DFT results

| Formula | Symmetry | Case | Functional | Remark | Result |
|---|---|---|---|---|---|
| beta′-Mg9Si5 | - | substitutional Pb on the Si site (site 3 of 3), 1 in 10 | rSCAN | - | near-Fermi-level density of states (DOS, window half-width ≈ 0.4 eV) 0.098 states/eV per atom |
| Mo2Ga2C | P63/mmc | Al substituting for Mo, 1 in 16 | PBEsol | - | near-Fermi-level density of states (DOS, window half-width ≈ 0.4 eV) 0.414 states/eV per atom |
| Cu2InSeS2 | Cc | - | r2SCAN | - | near-Fermi-level density of states (DOS, window half-width ≈ 0.4 eV) 0.477 states/eV per atom |
| Hf3GaN2 | P63/mmc | neutral C interstitial defect, 48-atom cell | HSE06 | - | near-Fermi-level density of states (DOS, window half-width ≈ 0.4 eV) 0.284 states/eV per atom |
| V10Si6C | P-31m | Ta substituting for V (site 3 of 3), 1 in 20 | r2SCAN | - | near-Fermi-level density of states (DOS, window half-width ≈ 0.4 eV) 0.643 states/eV per atom |
| Zr3RuLi2 | P4/mmm | - | r2SCAN | - | near-Fermi-level density of states (DOS, window half-width ≈ 0.4 eV) 0.942 states/eV per atom |
| TiVFeCo | F-43m | substitutional Zr on the Ti site, 1 in 8 | PBEsol | - | near-Fermi-level density of states (DOS, window half-width ≈ 0.4 eV) 1.094 states/eV per atom; spin polarization ratio near the Fermi energy 36.29 %; total spin magnetic moment of the cell 13.92 μ_B; highest spin moment of any atom 1.024 μ_B |
| LiMgLa2Rh2Si4 | C222 | - | rev-vdW-DF2 | - | near-Fermi-level density of states (DOS, window half-width ≈ 0.4 eV) 0.621 states/eV per atom |
| ZrNb2MoN4 | P3m1 | neutral N self-interstitial, 32-atom cell | r2SCAN+SOC | - | near-Fermi-level density of states (DOS, window half-width ≈ 0.4 eV) 0.307 states/eV per atom |
| Mg2Sc3Ag | P4/mmm | - | rVV10 | - | near-Fermi-level density of states (DOS, window half-width ≈ 0.4 eV) 1.130 states/eV per atom |
| Sc5GeS5 | C2/m | substitutional Se on the S site (site 2 of 3), 1 in 20 | LDA | - | near-Fermi-level density of states (DOS, window half-width ≈ 0.4 eV) 0.231 states/eV per atom |
| KNaZnCdBiSb | Cm | - | LDA | - | near-Fermi-level density of states (DOS, window half-width ≈ 0.4 eV) 0.083 states/eV per atom |
| NbTe5 | Cmcm | neutral Nb self-interstitial, 36-atom cell | mBEEF | - | near-Fermi-level density of states (DOS, window half-width ≈ 0.4 eV) 0.328 states/eV per atom |
| W3ReSSe7 | P1 | Mo substituting for W (next to 2 S and 4 Se), 1 in 6 | HSE06+D3(BJ) | doubtful: the cells may differ in a second way, such as a distortion that only some of them made, so their differences needn't come from the stated change | near-Fermi-level density of states (DOS, window half-width ≈ 0.4 eV) 0.125 states/eV per atom |
| hexagonal copper(I) phosphide | - | neutral Cu-site vacancy (site 4 of 4), 24-atom cell | MS1 | - | near-Fermi-level density of states (DOS, window half-width ≈ 0.4 eV) 0.172 states/eV per atom |
| Sc6Se5S | C2/m | neutral Sc antisite on the Se site (site 2 of 3), 36-atom cell | HSE06 | - | near-Fermi-level density of states (DOS, window half-width ≈ 0.4 eV) 0.378 states/eV per atom |